With rev-vdW-DF2, we obtain for Mo substituting for one Ti atom at a depth of 1.1 Å in Si/Ti-terminated Ti5Si3(0001) a Mo height above the topmost atoms of the clean surface of -1.18 Å, an off-site displacement of Mo of 0.05 Å, a Mo–Si NN distance of 2.54 Å, a Mo–Ti NN distance of 2.65 Å, a Bader net atomic charge Q(Mo) of 0.03 e and a maximum displacement of the host atoms of 0.07 Å.